First-principles data

| Crystal | Symmetry | Case | Functional | Remark | Result |
|---|---|---|---|---|---|
| Ca₃ZnAl₃Ge₂ | No. 189 | - | HISS+SOC | - | calculated band gap 0.00 eV |
| SnSi7 | R3 | +4.5% biaxial strain in the (0001) plane | optPBE-vdW | - | calculated band gap 0.00 eV |
| AgCuIn₂S₂Te₂ | No. 5 | - | r2SCAN | - | volume 27.2 Å³/atom |
| RbCu₄S₃ | No. 123 | - | PBEsol | - | volume 17.3 Å³/atom |
| Nb₄WMo | No. 164 | - | optB86b-vdW | - | density of states within about 0.2 eV of the Fermi level 0.947 states/eV per atom |
| Y₃Rh₂Ag | No. 123 | -0.75% (001) biaxial strain | PET-OMAD-S (machine-learned potential) | - | lowest optical phonon at the zone centre (negative if imaginary) 61.88 cm⁻¹ |
| CaInSiH | No. 156 | - | PBEsol | doubtful | static dielectric constant 29.7 |
| PbHg₄Se₄Te | No. 119 | - | PBEsol | without LO-TO splitting | highest zone-center phonon 160 cm-1 |
| Hf₂Pt₂Se₇Te | No. 156 | pressurized to 2 GPa | r2SCAN+rVV10 | - | lowest optical phonon at the zone centre (negative if imaginary) 21.89 cm⁻¹ |
| Mg₄Au₄GaSn₃ | No. 215 | - | r2SCAN | - | density of states within about 0.4 eV of the Fermi level 0.326 states/eV per atom |
| MgSrZn₂O₄ | No. 121 | - | PBEsol | without LO-TO splitting | highest zone-center phonon 541 cm-1 |
| ScHfTaO₆ | No. 102 | +4.5% uniaxial strain parallel to [100] | PBEsol | - | volume 12.1 Å³/atom |